Calculated properties

crystal & case & theory & remark & result \\
\hline
amorphous InGaZnO4 (cooled at 3 K/ps) & Ga atom (bonded to 4 O at 1.82 to 1.90 Å), defect-free, quenched sample 8 & r2SCAN with semicore states & such values missed their lab check; a learned potential made the glass & ⁷¹Ga QCC (C_Q) 14.6 MHz \\
Ga$_2$O$_3$ in the amorphous state & Ga atom (bonded to 6 O; 2.55 Å from the defect) at interstitial H (charge -1; as a hydroxyl; nearest metals Ga at 2.3 Å, Ga at 2.5 Å, Ga at 2.6 Å, Ga at 2.9 Å and Ga at 3.2 Å) & LAK on r2SCAN geometries & such values missed their lab check; a learned potential made the glass; metals trap two of the electrons, and in HSE06 such forms are almost never as stable as charge +1; includes a lasting rearrangement of the glass & ⁷¹Ga QCC (C_Q) -9.6 MHz \\
amorphous phase of In-Ga-Zn-O with 1:3:2 cation stoichiometry & Ga atom (bonded to 4 O; 3.77 Å from the defect) at an O vacancy (charge +2; the missing O was bonded to 3 Ga; nearest metals Ga at 1.7 Å, Ga at 1.9 Å, Zn at 3.1 Å, Zn at 3.3 Å and Ga at 3.4 Å) & HSE06 on r2SCAN geometries & such values missed their lab check; a learned potential made the glass; includes a lasting rearrangement of the glass & ⁷¹Ga QCC (C_Q) -10.5 MHz \\
amorphous In-Ga oxide (In:Ga = 1:1) & Ga atom (bonded to 5 O at 1.88 to 2.16 Å), defect-free, quenched sample 2 & r²SCAN & such values missed their lab check; a learned potential made the glass & ⁷¹Ga QCC (C_Q) -9.8 MHz; η$_Q$ 0.48 \\